Computed values

amorphous InGaZn₄O₇ capped with amorphous HfO₂, O atom (bonded to 2 Zn at 2.02 to 2.12 Å, 1 Hf at 2.10 Å and 1 In at 2.34 Å; 2.7 Å from the defect's centre; 1.0 Å into the amorphous InGaZn4O7 from the interface) at an O vacancy with added F (charge +1; 0.3 Å into the amorphous InGaZn4O7 from the interface) in a stack
functional: r2SCAN ΔSCF on HSE06 geometries
remark: atoms' shifts narrowly missed their lab check; one small model of the interface
ΔBE (O 1s, same atom, with defect minus without): 0.47 eV

single N adatom on a freestanding 1T-HfS₂ monolayer
functional: HSE06
remark: the same atoms are lower as another defect; such values missed their lab check
(0/+1) charge transition level above the VBM: 0.73 eV
(0/+1) charge transition level below the CBM: 1.45 eV
(+1/0) charge transition level relative to the vacuum level: -6.33 eV
(−1/0) charge transition level above the VBM: 1.59 eV
(−1/0) charge transition level below the CBM: 0.59 eV
(0/-1) charge transition level relative to the vacuum level: -5.46 eV

V_O filled by two H in amorphous In-Ga-Zn-O, In:Ga:Zn = 3:1:1, site-averaged value
functional: DD-PBE0 + transition-state theory with r2SCAN prefactors
remark: a learned potential made the glass; not checked against measurements
log10 of the lowest-barrier hop rate per second, two H on metals → one H on metal + hydroxyl, charge 0, 100 °C: -3.5
log10 of the lowest-barrier hop rate per second, two H on metals → one H on metal + hydroxyl, charge 0, 250 °C: 1.3
log10 of the lowest-barrier hop rate per second, two H on metals → one H on metal + hydroxyl, charge 0, 400 °C: 4.1

NH overlayer on Pt(111), supercell area of 1.29 nm²
functional: r2SCAN+rVV10//rev-vdW-DF2
remark: the surface itself rearranges; may be far too high, as forms that rebuild the surface were set aside
mean reaction energy per adsorbate for forming the adlayer from NH₃(g) and H₂(g), at 13.2 nm⁻²: 1.51 eV